an O vacancy with added S near the interface of amorphous HfO2 on amorphous In2O3, 0.0 Å into the amorphous HfO2 from interface 1 by r2SCAN meta-GGA (remark: one site in one model; one charge is only metastable; the defect moves or rebonds away from this site; includes a wider rearrangement of the stack; an unsure charge correction; its depth differs with its charge; the same calculation in HSE06 missed its lab check) => transition level above valence band of amorphous In2O3 (+4/+3) 2.19 eV